Computed values

Within MACE-MPA-0 (machine-learned potential), cesium potassium thallium iodide (Cs2KTl3I6) (#8) is found to have a transverse acoustic velocity vT in polycrystalline form of 0.999 km s⁻¹ and a Debye temperature from elastic wave velocities of 89.79 K. Within DD-r2SCANH, ZrPtGe (F-43m) (at 3 GPa) is found to have a computed Eg (direct) of 2.457 eV. Within hybrid DFT (HSE06), CdPb2SeTe2 (I-4m2) is found to have a computed Eg (direct) of 1.492 eV. Mg3GeN (#221) was studied in DFT-PBEsol, where its ΔHf equals -0.48 eV/atom. Within DFT-PBEsol, Al2PBi (#122) is found to have a B0 of 62 GPa. Within DFT (r2SCAN), EuIn2O4I (#123) is found to have a total magnetic moment per atom of 0.75 Bohr magnetons per atom. InGa5P4As2 (#156) was studied in GFN1-xTB (tight binding), where its C44 equals 28.86 GPa, its Poisson's ratio (Voigt–Reuss–Hill average) equals 0.283, its Vickers hardness (empirical model) equals 5.052 GPa, its polycrystalline longitudinal sound velocity equals 5.020 km s⁻¹, its transverse acoustic velocity vT in polycrystalline form equals 2.762 km s⁻¹ and its Debye temperature from elastic wave velocities equals 321.1 K. calcium magnesium bismuth iodide (CaMgBiI) (#166) was studied in DFT (LDA), where its computed Eg (direct) equals 1.434 eV. indium titanium oxide (In2Ti2O7) (#12) ((001) biaxial strain, ε = -1%) was studied in optB88-vdW, where its volume per atom equals 14.0 Å^3/atom. BaCu2Al (R-3m) was studied in PET-MAD-S 1.6 (machine-learned potential), where its ΔHf equals -0.22 eV/atom. Within DFT (r2SCAN), strontium aluminum tin germanide (Sr3Al2SnGe) (#44) is found to have a ΔHf of -0.60 eV/atom. Li2GeSSe2 (#44) was studied in HSEsol, where its computed band gap Eg equals 1.16 eV.